Calculated properties

Task: estimate the PW91 result for triclinic ordered PtS0.5Se1.5 in #2.
Answer: density of states N(E) averaged over approximately EF ± 0.4 eV 0.223 states/eV per atom

Q: What does rev-vdW-DF2 give for SnC8Si in P1?
A: The density of states N(E) averaged over approximately EF ± 0.4 eV is 0.071 states/eV per atom.

Q: What does r2SCAN meta-GGA give for orthorhombic Nb2Ti6Si7Ge in #47 (at 2 GPa)?
A: The density of states N(E) averaged over approximately EF ± 0.4 eV is 0.545 states/eV per atom.

Q: What does r2SCAN meta-GGA give for trigonal ordered W0.5Mo0.5N in #156 (under +1.5% shear between [1-100] and [11-20])?
A: The density of states N(E) averaged over approximately EF ± 0.4 eV is 0.360 states/eV per atom, the energy relative to the unstrained structure is 1.454 meV per atom and the shearing stress is 3.049 GPa.

Q: What does GGA-PBEsol give for trigonal TaW5N6 in #156?
A: The density of states N(E) averaged over approximately EF ± 0.4 eV is 0.680 states/eV per atom.

Task: estimate the GGA-PBEsol result for spinel Co3S4.
Answer: density of states N(E) averaged over approximately EF ± 0.4 eV 0.625 states/eV per atom

Task: estimate the GFN1-xTB (tight binding) result for rhombohedral ordered Si3.5Ge1.5C2 in #160 (-0.75% biaxial strain parallel to (0001)).
Answer: density of states N(E) averaged over approximately EF ± 0.4 eV 0.208 states/eV per atom

Task: estimate the PBE+D3(BJ) result for trigonal CdO in #154 (lattice parameters set to HgO values) (remark: doubtful).
Answer: density of states N(E) averaged over approximately EF ± 0.4 eV 0.051 states/eV per atom